Simulation summary

compound, symmetry, method, result, experiment
RbC4O3SF9, P21/c, r2SCAN+rVV10, hole density-of-states effective mass 4.4 mₑ; effective valence band density of states (300 K) 2.3e+20 cm^-3; E(VB) − E(VB−1) 0.00 eV, -
Hf3Co2RhAl3, #189, r²SCAN, "unsigned on-site spin magnetic moment (Co, w/ SOC) 1.00 μB", -
LaIr2B2, #70, r²SCAN, interband imaginary permittivity ε″ at 0.5 eV 42; interband imaginary permittivity ε″ at 0.75 eV 21; interband imaginary permittivity ε″ at 1 eV 15; interband imaginary permittivity ε″ at 1.25 eV 10; interband imaginary permittivity ε″ at 1.5 eV 9.0; interband imaginary permittivity ε″ at 2 eV 9.2, -
zinc metatitanate, #2, r²SCAN, "bandgap (r2SCAN, SOC not included) 3.64 eV", ZnTiO3 (R-3): band gap = 3.06 eV